First-principles data

According to r2SCAN meta-GGA, palladium diselenide (space group Pnnm) has a ρ of 7.03 g/cm³, a formation energy with respect to competing phases of 51 meV atom⁻¹, a crystal binding energy relative to isolated atoms of 3.33 eV per atom and a DOS at the Fermi level of 0.58 per eV per atom. Experiment gives PdSe2 (distorted pyrite-type orthorhombic, Pbca) a density of 6.77 g/cm³.